[DFT-HSE06] silicon-I, gallium–gallium complex (Ga_Si–Ga_Si), charge -1, spin 1/2, about D3d symmetry, nucleus: Ga with 3 Si at 2.38 Å and 1 Ga at 2.59 Å, part of the defect and with the most spin, mean of 2 alike: integrated spin magnetization in the atom's Voronoi volume = 0.256 electrons, site-projected net spin of s character (PAW sphere) = 0.008 electrons, integrated p spin density inside the atomic PAW sphere = 0.204 electrons, d contribution to the site's PAW-sphere spin magnetisation = 0.011 electrons